{"formula": "TiNb", "sg": "Cmmm", "xc": "r2SCAN+rVV10", "D(E) averaged from about 0.2 eV below to about 0.2 eV above E_F [states/eV per atom]": 1.592, "mean magnitude of the group velocity on the Fermi surface [10⁵ m/s]": 3.694}
{"formula": "Hg2SiGeP4", "sg": "I-4", "xc": "GGA-PBEsol", "remark": "without LO-TO splitting", "highest Γ-point phonon frequency [cm^-1]": 456}
{"formula": "GaInAsSb", "sg": "Pmm2", "xc": "MACE-MPA-0+D3(BJ) (machine-learned potential)", "remark": "without LO-TO splitting", "highest Γ-point phonon frequency [cm^-1]": 234}
{"formula": "HgCdSe2", "sg": "I-42d", "xc": "HISS", "calculated E_g^dir [eV]": 0.979}
{"formula": "BiCoMgK3O6", "sg": "C2", "xc": "r²SCAN", "remark": "without LO-TO splitting", "highest Γ-point phonon frequency [cm^-1]": 525}
{"formula": "AlGa3PSb3", "sg": "Cm", "xc": "PET-OMat-S (machine-learned potential)", "elastic-constant Debye temperature T_D [K]": 279.0}
{"formula": "Ta2NiAu", "sg": "P4mm", "xc": "SevenNet-0 (machine-learned potential)", "remark": "doubtful: it relaxed to a cell whose proportions differ from the given one's by over 8%", "elastic constant C44 [GPa]": 41.68, "polycrystalline Poisson's ratio ν (Hill average)": 0.439}
{"formula": "BiSbS2Br2", "sg": "P-1", "xc": "LAK", "remark": "doubtful: it includes the strain energy of another functional's geometry", "formation enthalpy [eV/atom]": -0.6}
{"formula": "Sc2Te", "sg": "I4/mmm", "case": "+3% biaxial strain in the (001) plane", "xc": "PET-OMat-S (machine-learned potential)", "min. optical phonon freq. at Γ (imag. as negative) [cm^-1]": 77.63}
{"formula": "Ca2La2Zn", "sg": "Cmcm", "xc": "r²SCAN", "V/N [Å³/atom]": 34}
{"formula": "CsLi2P", "sg": "Pmmn", "xc": "GGA-PBEsol", "remark": "doubtful", "static dielectric constant κ": 13}
{"formula": "Y2Au3Zn", "sg": "R-3m", "xc": "GGA-PBEsol", "formation enthalpy [eV/atom]": -0.6}
{"formula": "Al3Zn", "sg": "Cmmm", "xc": "MACE-MPA-0 (machine-learned potential)", "formation enthalpy [eV/atom]": 0.0}
{"formula": "Ag2Ca3Ge", "sg": "P4/mmm", "xc": "AM05", "V/N [Å³/atom]": 24}
{"formula": "Ga2Al3ZnCa3", "sg": "P-62m", "xc": "SevenNet-0 (machine-learned potential)", "remark": "without LO-TO splitting", "highest Γ-point phonon frequency [cm^-1]": 253}
{"formula": "NiNbB", "sg": "P-62m", "xc": "GGA-PBEsol", "remark": "doubtful: the average over energy may be far from the value at the Fermi level itself, and can even change the other way", "D(E) averaged from about 0.2 eV below to about 0.2 eV above E_F [states/eV per atom]": 0.459}
{"formula": "ZrGe2O6", "sg": "P-31m", "xc": "G0W0+BSE", "binding energy of the lowest Q = 0 exciton [eV]": 0.614, "optical gap (lowest bright exciton) [eV]": 5.245, "n at 589 nm including e–h interaction": 2.122}
{"formula": "ZnHg2MgSe4", "sg": "R3m", "case": "+0.8% uniaxial strain along [0001]", "xc": "r²SCAN", "strain energy per atom [meV atom⁻¹]": 0.356, "uniaxial normal stress (compression negative) [GPa]": 0.533}
{"formula": "α-SnS", "case": "+3% biaxial strain in the (001) plane", "xc": "LDA", "min. optical phonon freq. at Γ (imag. as negative) [cm^-1]": 36.23}
{"formula": "Ge2N2O", "sg": "Imm2", "case": "+1.6% biaxial strain in the (001) plane, other dimensions held", "xc": "LDA", "strain energy per atom [meV atom⁻¹]": 5.146, "average of the two in-plane principal stresses (tension taken as positive) [GPa]": 3.917}
{"formula": "Hf2ZrSSe5", "sg": "P3m1", "xc": "TM", "directional harmonic mean hole mass ⟨1/m_h*⟩⁻¹ [mₑ]": 0.278}
{"formula": "AlRuTi", "sg": "P-62m", "xc": "MS-PBEl", "formation enthalpy [eV/atom]": -0.6}
{"formula": "SnBa3S4", "sg": "Pmm2", "case": "at 4 GPa", "xc": "HSE", "V/N [Å³/atom]": 28}
{"formula": "HfMgF6", "sg": "Fm-3m", "xc": "PET-MAD-S 1.6 (machine-learned potential)", "formation enthalpy [eV/atom]": -4.0}
{"formula": "AlIr2TaCa", "sg": "I-4m2", "xc": "SOGGA11", "min. optical phonon freq. at Γ (imag. as negative) [cm^-1]": 118.9}
{"formula": "HgPb3SeTe3", "sg": "Amm2", "xc": "LDA", "V/N [Å³/atom]": 30}
{"formula": "ZrAg3NaTe4", "sg": "P-43m", "xc": "GGA-PBEsol", "bulk modulus [GPa]": 33}
{"formula": "SrBaAs2", "sg": "P-6m2", "xc": "GGA-PBEsol", "min. optical phonon freq. at Γ (imag. as negative) [cm^-1]": 93.55}
{"formula": "SnSr2O2SeS", "sg": "Cm", "case": "-0.5% biaxial strain in the (100) plane", "xc": "GGA-PBEsol", "V/N [Å³/atom]": 20}
{"formula": "AgCuMo5Ti", "sg": "Pmm2", "xc": "GGA-PBEsol", "elastic-constant Debye temperature T_D [K]": 385.3}
{"formula": "Zn5Ge", "sg": "C2/m", "case": "on the lattice of Pd5Ge", "xc": "GGA-PBEsol", "remark": "without LO-TO splitting", "highest Γ-point phonon frequency [cm^-1]": 197}
{"formula": "Ca2Cs2AsSb", "sg": "P4mm", "xc": "HSE", "calculated E_g^dir [eV]": 2.225}